DFT results

With HSE06 + spin-orbit coupling, we obtain for Cu4Mo5O17 in P-1 (remark: The electrons are so heavy that they may hop rather than move in bands, which the calculation assumes) an intrinsic S at 900 K of -174 uV/K.
Calculations on aurivilliusite (Hg2IO) with r2SCAN+rVV10 yield a √⟨u²⟩ per Cartesian component for Hg at 298 K of 0.153 Å, a √⟨u²⟩ per Cartesian component for O at 298 K of 0.134 Å and a √⟨u²⟩ per Cartesian component for I at 298 K of 0.165 Å.
With r²SCAN, we obtain for BiS2Sc4 in Cmcm (remark: without LO-TO splitting) an ω_max(Γ) of 390 cm-1.
Calculations on Al9Co3Y2 in Cmcm with r²SCAN yield a √⟨u²⟩ per Cartesian component for Y at 0 K of 0.037 Å, a √⟨u²⟩ per Cartesian component for Co at 0 K of 0.039 Å and a √⟨u²⟩ per Cartesian component for Al at 0 K of 0.050 Å.
With r2SCAN+U, we obtain for Co2O6SbZn in P1 a root-mean-square displacement of zinc atoms along a at 298 K of 0.077 Å, a u_rms(Zn) along b at 298 K of 0.077 Å, a 298 K rms displacement ⟨u_c²⟩^(1/2) of zinc atoms of 0.087 Å, a root-mean-square displacement of cobalt atoms along a at 298 K of 0.066 Å, a u_rms(Co) along b at 298 K of 0.065 Å and a 298 K rms displacement ⟨u_c²⟩^(1/2) of cobalt atoms of 0.072 Å.
With HSE06, we obtain for GeInLaS4 in P2_1 an electronic contribution to the dielectric constant of 6.11, an index of refraction (n) of 2.47, a n_max − n_min of 0.167, a R (below Eg) of 0.180 and an electronic polarizability of 27.3 Å³ per formula unit.
With r2SCAN + spin-orbit coupling, we obtain for BaSr2Sb2 in P-3m1 (remark: The undoped crystal's own electrons and holes change the coefficient by 10 μV/K or more up to 10¹⁸ per cm³ at 900 K, and the second set's often at heavier doping and lower temperature too. Those values hang on the gap, and on giving electrons and holes the same relaxation time. r2SCAN usually makes a gap too narrow. HSE06 gives these bands a gap of 1.58 eV) an intrinsic thermopower at 900 K with a scattering rate proportional to the density of states of -415 uV/K.
Calculations on B2F3Gd3O6 in C2/c (at T = 600 K) with r²SCAN yield a lattice thermal conductivity (kL) of 1.3 W m⁻¹ K⁻¹, a lattice thermal conductivity without isotope scattering of 1.3 W m⁻¹ K⁻¹, a κL at 100 nm grain size of 1.2 W m⁻¹ K⁻¹, a phononic thermal diffusivity of 0.40 mm²/s, a constant-volume volumetric heat capacity ρc_v of 3.18 MJ/(m³ K) and a heat-capacity-weighted anharmonic linewidth (% of frequency) of 6.9.
With r²SCAN, we obtain for Zn 2p core-level photoemission in stannite-type Cu2SiTe4Zn (reference: zinc, in space group 194) an electron binding energy with the valence band edge Ev taken as zero of 1022.25 eV, a BE shift of 0.45 eV, a core-level binding energy shift due to initial-state effects of -0.30 eV and a screening contribution to the core-level shift of 0.74 eV.
Calculations on the Mo 3d5/2 core level of W3MoSe8 in P-6m2 with HSE06 yield an electron binding energy with the valence band edge Ev taken as zero of 226.98 eV.
With r2SCAN+rVV10, we obtain for CaBi2Te4 in R-3m (at 300 K) an a-axis phonon thermal conductivity κph of 2.8 W m⁻¹ K⁻¹, a κL along b of 2.8 W m⁻¹ K⁻¹ and a c-axis lattice thermal conductivity of 0.84 W m⁻¹ K⁻¹.
Calculations on Ag2GeS3 in Imm2 with r2SCAN + spin-orbit coupling (remark: The undoped crystal's own electrons and holes change the coefficient by 10 μV/K or more up to 10¹⁹ per cm³ at 300 K, up to 10²⁰ at 600 K and up to 10²⁰ at 900 K, and the second set's often at heavier doping and lower temperature too. Those values, of which some even have their sign reversed, hang on the gap, and on giving electrons and holes the same relaxation time. r2SCAN usually makes a gap too narrow. HSE06 gives these bands a gap of 0.80 eV) yield an undoped electrical conductivity over relaxation time along the a axis at 300 K of 0.17 ×10¹⁸ per Ω m s, an undoped electrical conductivity over relaxation time along the a axis at 600 K of 1.7 ×10¹⁸ per Ω m s, an undoped electrical conductivity over relaxation time along the a axis at 900 K of 5.0 ×10¹⁸ per Ω m s, a σbb/τ at zero doping and T = 300 K of 0.058 ×10¹⁸ per Ω m s, a σbb/τ at zero doping and T = 600 K of 0.51 ×10¹⁸ per Ω m s and a σbb/τ at zero doping and T = 900 K of 1.1 ×10¹⁸ per Ω m s.
With r2SCAN+rVV10, we obtain for AgAlSe4Sn in I-4 an Ag phonon band center of 76 cm-1, an Al phonon band center of 306 cm-1, a Sn phonon band center of 143 cm-1 and a Se phonon band center of 144 cm-1.
Calculations on KAl(CO3)2 in R-3 (at 600 K) with r²SCAN yield a cubic anharmonicity of the forces at classical thermal amplitudes as a percentage of the harmonic term of 17, a percentage contribution of four-phonon processes to the scattering of heat-carrying phonons of 21 and a percent of lattice heat conduction due to interband phonon tunneling of 16.
With r2SCAN+rVV10, we obtain for AlS3Te in P2_1/c (at T = 300 K) a 50% quantile of the κL-weighted phonon frequency distribution for a 100 nm grain size of 46 cm-1 and a 90% quantile of the κL-weighted phonon frequency distribution for a 100 nm grain size of 207 cm-1.
Calculations on Ba3SiO5 in P-43m with HSE06 yield an electronic contribution to the dielectric constant of 3.17, an index of refraction (n) of 1.78, a n_max − n_min of 0.000, a R (below Eg) of 0.079 and an electronic polarizability of 16.5 Å³ per formula unit.
Calculations on free holes in IrO9P3 in P-1 with HSE06 + spin-orbit coupling (remark: The holes are so heavy that they may hop rather than move in bands, which the calculation assumes) yield a Seebeck coefficient at 600 K and a carrier concentration of 1e+18 cm⁻³ of 766 uV/K, a Seebeck coefficient at 600 K and a carrier concentration of 1e+19 cm⁻³ of 567 uV/K, a Seebeck coefficient at 600 K and a carrier concentration of 1e+20 cm⁻³ of 368 uV/K and a Seebeck coefficient at 600 K and a carrier concentration of 1e+21 cm⁻³ of 165 uV/K.
Calculations on cementite-type Pd3Si with r²SCAN yield a median phonon energy weighted by contribution to the resistivity at 77 K of 11 meV.
Calculations on O6RbTaW in Ima2 (at T = 300 K) with r²SCAN yield a frequency at 50% cumulative lattice thermal conductivity of 85 cm-1 and a frequency at 90% cumulative lattice thermal conductivity of 314 cm-1.
With r²SCAN, we obtain for KNaO in P4/nmm (remark: without LO-TO splitting) an ω_max(Γ) of 340 cm-1.
With HSE06 + spin-orbit coupling, we obtain for electrons in the conduction band of As4CdIn2Sn in I-42m a Seebeck coefficient at 900 K and a carrier concentration of 1e+18 cm⁻³ of -159 uV/K and a Seebeck coefficient at 900 K and a carrier concentration of 1e+19 cm⁻³ of -97 uV/K.
Calculations on O6SrWZr in P-31c with r²SCAN yield a Sr phonon band center of 120 cm-1, a Zr phonon band center of 214 cm-1, a W phonon band center of 179 cm-1 and an O phonon band center of 446 cm-1.
With r²SCAN, we obtain for vysotskite (palladium sulfide) in P4_2/m (at T = 300 K) an a-axis phonon thermal conductivity κph of 24 W m⁻¹ K⁻¹, a κL along b of 24 W m⁻¹ K⁻¹ and a c-axis lattice thermal conductivity of 18 W m⁻¹ K⁻¹.
With r²SCAN, we obtain for AgNa2O7P2 in C2/c (at T = 300 K) an a-axis phonon thermal conductivity κph of 1.5 W m⁻¹ K⁻¹, a κL along b of 1.3 W m⁻¹ K⁻¹ and a c-axis lattice thermal conductivity of 1.8 W m⁻¹ K⁻¹.